Compound & System & Method & Remark & Result \\
\hline
pristine W(110) & Si2Cl6 adsorbed on a full inhibitor layer of butanethiol (bound by BuSH → C4H9S* + ½ H2; 6.1 per nm²), 1.48 nm² periodic slab model & r2SCAN+rVV10 & - & shortest Cl–H distance between the molecule and an inhibitor (Cl in the molecule, H in the inhibitor) 2.91 Å; Si height of the precursor above the pristine layer's top heavy atom 3.8 Å; sum of the Bader net atomic charges over the adsorbed molecule 0.00 e \\
bare TiN(100) surface & reaction Ru(acac)2(CO)2 → C12H13O6Ru* + H* (by C-H scission, with the H going to the surface's N; Ru(acac)2(CO)2 = bis(acetylacetonato)dicarbonylruthenium), 1.78 nm² periodic slab model & RPBE//r2SCAN+rVV10 & r2SCAN+rVV10 missed its lab check on barriers & transition-state level, with the zero of energy at the separated reactants 1.50 eV \\